1. reactant-side complex in the gas-phase protolytic ligand exchange MoF5 + (CH3)3CNH2 → Mo((CH3)3CNH)F4 + HF, total electron spin 1/2: ωB97M-V//ωB97X-D3(BJ) (remark: not checked against measurements) enthalpy change from the free reactants at 298 K -152.4 kJ/mol
2. the product complex of the gas-phase ligand exchange GaH2(C2H5) + BH3 → GaH3 + BH2CH2CH3, singlet: r2SCAN-D4//ωB97X-D3(BJ) (remark: not checked against measurements) enthalpy change from the free reactants at 298 K -161.5 kJ/mol
3. reactant-side complex in the gas-phase protolytic ligand exchange AlH(CH3)2 + CH3CH(CH3)OH → Al(CH3CH(CH3)O)(CH3)2 + H2, S = 0: PW6B95-D3(BJ)//ωB97X-D3(BJ) (remark: not checked against measurements) enthalpy change from the free reactants at 298 K -87.6 kJ/mol
4. product complex of the gas-phase abstraction Ru(C6H6)(chd) + F → Ru(cyclo[CH2CHCHCHCHCH])(C6H6) + HF, doublet; chd: 1,3-cyclohexadiene: ωB97M-V//ωB97X-D3(BJ) (remark: not checked against measurements) enthalpy change from the free reactants at 298 K -238.2 kJ/mol
5. product complex of the gas-phase ligand exchange Ti(N(CH3)2)4 + AlI3 → Ti(N(CH3)2)3I + Al(N(CH3)2)I2, S = 0: PBE0-D3(BJ)//ωB97X-D3(BJ) (remark: not checked against measurements) enthalpy change from the free reactants at 298 K -216.0 kJ/mol
6. pre-reactive complex for gas-phase ligand exchange between WH2Br3 and BH3 to form WH3Br2 and BH2Br, total electron spin 1/2: PBE0-D3(BJ)//ωB97X-D3(BJ) (remark: not checked against measurements; strong spin-orbit coupling is left out) enthalpy change from the free reactants at 298 K -137.0 kJ/mol
7. the reactant complex of the gas-phase protolysis NiCl2 + (CH3)2NNH2 → Ni(CH3N(CH3)NH)Cl + HCl, triplet: PW6B95-D3(BJ)//ωB97X-D3(BJ) (remark: not checked against measurements) enthalpy change from the free reactants at 298 K -129.9 kJ/mol
8. the product complex of the gas-phase protolysis ZrF3I + HI → ZrF2I2 + HF, singlet: PBE0-D3(BJ)//ωB97X-D3(BJ) (remark: not checked against measurements) enthalpy change from the free reactants at 298 K 1.4 kJ/mol
9. post-reaction complex for the gas-phase ligand metathesis GeCl4 + In(CH3)3 → GeCl3CH3 + In(CH3)2Cl, S = 0: PW6B95-D3(BJ)//ωB97X-D3(BJ) (remark: not checked against measurements) enthalpy change from the free reactants at 298 K -148.4 kJ/mol
10. the reactant complex of the gas-phase ligand exchange MoO2(acac)2 + SiH2Cl2 → MoO2(acac)Cl + SiH2ClOC(CH3)(CHC(CH3)(O)), singlet; acac: acetylacetonate: ωB97M-V//ωB97X-D3(BJ) (remark: not checked against measurements) enthalpy change from the free reactants at 298 K -28.4 kJ/mol
11. gas-phase MoCl5 + GeH3 abstraction product complex before separation into MoCl4 and GeH3Cl, triplet spin state: PW6B95-D3(BJ)//ωB97X-D3(BJ) (remark: not checked against measurements) enthalpy change from the free reactants at 298 K -257.5 kJ/mol
12. reactant-side complex (gas-phase oxidative addition, NiCl2 + SiH2Cl2 → NiH(SiHCl2)Cl2), triplet spin state: r2SCAN-D4//ωB97X-D3(BJ) (remark: not checked against measurements) enthalpy change from the free reactants at 298 K -38.7 kJ/mol
13. pre-reactive complex for the protonolysis reaction PtF6 + HBr → PtBrF5 + HF in the gas phase, triplet spin state: PW6B95-D3(BJ)//ωB97X-D3(BJ) (remark: not checked against measurements; strong spin-orbit coupling is left out) enthalpy change from the free reactants at 298 K -45.5 kJ/mol
14. intermediate in the gas-phase exchange of ligands between SnCl2 and SiF4 to give SnClF and SiClF3, singlet state, old and new bonds both present: PW6B95-D3(BJ)//ωB97X-D3(BJ) (remark: not checked against measurements) enthalpy change from the free reactants at 298 K 48.2 kJ/mol
15. reactant complex of the gas-phase ligand exchange NiCp(NO) + Al(CH3)3 → Ni(CH3)(NO) + Al(CH3)2Cp, S = 0: PBE0-D3(BJ)//ωB97X-D3(BJ) (remark: not checked against measurements; spin-contaminated) enthalpy change from the free reactants at 298 K -20.6 kJ/mol
16. pre-reactive complex for the protonolysis reaction WBr3F2 + HF → WBr2F3 + HBr in the gas phase, total electron spin 1/2: ωB97M-V//ωB97X-D3(BJ) (remark: not checked against measurements; strong spin-orbit coupling is left out) enthalpy change from the free reactants at 298 K -49.5 kJ/mol
17. product complex of the gas-phase abstraction Ni(tmeda)Cl2 + F → Ni(CH3N(CH2)CH2CH2N(CH3)CH3)Cl2 + HF, doublet; tmeda: tetramethylethylenediamine: r2SCAN-D4//ωB97X-D3(BJ) (remark: not checked against measurements; spin-contaminated) enthalpy change from the free reactants at 298 K -298.8 kJ/mol
18. pre-reactive complex for gas-phase ligand exchange between Sn(C2H5)2(CH3)2 and Zn(C2H5)2 to form Sn(C2H5)3(CH3) and Zn(C2H5)(CH3), S = 0: PBE0-D3(BJ)//ωB97X-D3(BJ) (remark: not checked against measurements) enthalpy change from the free reactants at 298 K -14.0 kJ/mol
19. pre-reactive complex for gas-phase ligand exchange between Rh(CH3)2Cl and Al(CH3)3 to form Rh(CH3)3 and Al(CH3)2Cl, S = 0: PW6B95-D3(BJ)//ωB97X-D3(BJ) (remark: not checked against measurements) enthalpy change from the free reactants at 298 K -112.7 kJ/mol
20. reactant complex of the gas-phase abstraction Rh(EtCp)(CO)2 + H → Rh(cyclo[C(CH2CH2)CHCHCHCH])(CO)2 + H2, total electron spin 1/2: r2SCAN-D4//ωB97X-D3(BJ) (remark: not checked against measurements) enthalpy change from the free reactants at 298 K -116.3 kJ/mol
21. pre-reactive complex in the gas-phase insertion reaction of SiH3N(CH3)2 with GeH2 to give CH3N(CH3)SiH2GeH3, S = 0: PBE0-D3(BJ)//ωB97X-D3(BJ) (remark: not checked against measurements) enthalpy change from the free reactants at 298 K -109.9 kJ/mol
22. product complex of the gas-phase ligand exchange In(CH3)3 + Al(N(CH3)2)3 → In(N(CH3)2)(CH3)2 + Al(N(CH3)2)2(CH3), S = 0: r2SCAN-D4//ωB97X-D3(BJ) (remark: not checked against measurements) enthalpy change from the free reactants at 298 K -177.5 kJ/mol
23. entrance-channel complex of gas-phase protonolysis, Sc(N(CH3)2)3 + CH3OH → Sc(N(CH3)2)2(CH3O) + HN(CH3)2, S = 0: PBE0-D3(BJ)//ωB97X-D3(BJ) (remark: not checked against measurements) enthalpy change from the free reactants at 298 K -88.6 kJ/mol
24. the product complex of the gas-phase protolysis V(N(CH3)2)4 + HCOOH → V(N(CH3)2)3(HCOO) + HN(CH3)2, doublet: ωB97M-V//ωB97X-D3(BJ) (remark: not checked against measurements) enthalpy change from the free reactants at 298 K -103.1 kJ/mol
25. intermediate in the gas-phase exchange of ligands between MoHCl3 and AlH3 to give MoH2Cl2 and AlH2Cl, S = 1, with both the original and the newly formed bonds: r2SCAN-D4//ωB97X-D3(BJ) (remark: not checked against measurements) enthalpy change from the free reactants at 298 K -118.6 kJ/mol
26. complex between the products TaH4(CH3O) and CH3OH of the gas-phase TaH3(CH3O)2 + H2 protolysis, S = 0: ωB97M-V//ωB97X-D3(BJ) (remark: not checked against measurements) enthalpy change from the free reactants at 298 K 110.0 kJ/mol
27. post-reaction complex for the gas-phase ligand metathesis SnH(CH3)3 + AlH3 → SnH2(CH3)2 + AlH2(CH3), S = 0: r2SCAN-D4//ωB97X-D3(BJ) (remark: not checked against measurements) enthalpy change from the free reactants at 298 K -66.9 kJ/mol
28. intermediate in the formation of IrF4I2 and HF from IrF5I and HI by vapor-phase protonolysis, quartet state, no reacting bonds besides the old Ir-F and the new H-F: PBE0-D3(BJ)//ωB97X-D3(BJ) (remark: not checked against measurements; strong spin-orbit coupling is left out) enthalpy change from the free reactants at 298 K -86.9 kJ/mol
29. reactant complex of the gas-phase abstraction Rh(cod)Cp + Br → Rh(cyclo[CH2CH2CHCHCH2CHCHCH])Cp + HBr, doublet; cod: 1,5-cyclooctadiene: ωB97M-V//ωB97X-D3(BJ) (remark: not checked against measurements) enthalpy change from the free reactants at 298 K -102.4 kJ/mol
30. pre-reactive complex for the protonolysis reaction NbCl2F3 + HCl → NbCl3F2 + HF in the gas phase, S = 0: r2SCAN-D4//ωB97X-D3(BJ) (remark: not checked against measurements) enthalpy change from the free reactants at 298 K -18.8 kJ/mol
31. reactant-side complex (gas-phase oxidative addition, Pt(CH3)2(CO) + SiH2Cl2 → Pt(SiH2Cl)(CH3)2Cl(CO)), S = 0: r2SCAN-D4//ωB97X-D3(BJ) (remark: not checked against measurements) enthalpy change from the free reactants at 298 K -91.6 kJ/mol
32. product complex of the gas-phase ligand exchange MoH2Cp2 + SiCl4 → MoHCp2Cl + SiHCl3, S = 0: PW6B95-D3(BJ)//ωB97X-D3(BJ) (remark: not checked against measurements) enthalpy change from the free reactants at 298 K -4.0 kJ/mol